First-principles data

formula & symmetry & case & functional & remark & ²⁹Si isotropic hyperfine coupling constant [MHz] & silicon-29 dipolar hyperfine coupling constant (A∥ − A_iso)/2 [MHz] \\
\hline
diamond cubic Si & Fd-3m & Au on Si's site, charge +1, spin 1, about Cs symmetry, nucleus: Si with 4 Si at 2.35 to 2.36 Å, 5.91 Å from the atom with the most spin, mean of 3 alike & PBEsol on HSE06 geometries & the ground state is unsure; the isotropic part lacks core polarization & -8.02 & -2.15 \\